Calculations on a single Mo adatom at a close-packed step of Nb(110) with transition-state theory on PBEsol (remark: the same calculation in r2SCAN+rVV10 missed its lab check on barriers; the adatom is metastable, as it's lower once it enters or rearranges the surface) yield an on-terrace surface-diffusion hopping rate per path at 25 °C of 1.1e+06 s⁻¹, an on-terrace surface-diffusion hopping rate per path at 100 °C of 1.9e+07 s⁻¹, an on-terrace surface-diffusion hopping rate per path at 250 °C of 4.9e+08 s⁻¹ and an on-terrace surface-diffusion hopping rate per path at 400 °C of 3e+09 s⁻¹.

Calculations on the band of the O-H stretch of OH bonded to Si (one mode per cell) at the reacting site after the step O-H* + O-MoO2Cl* → (O)2MoO2* + HCl (earlier: MoO2Cl2 binds at O-H and loses Cl as HCl) on (OH + H)/Si(100)-(2×1) with one pair on every dimer and all pairs oriented alike along the row (cell area 1.2 nm²) with PBEsol (remark: the product may have lower forms) yield a d_avg of the bonds involved in the stretching mode of 0.973 angstrom.